First-principles data

* intermetallic Ti3MoAl2 (P4/mmm), pressure: 6 GPa: PBEsol volume 15.1 Å³/atom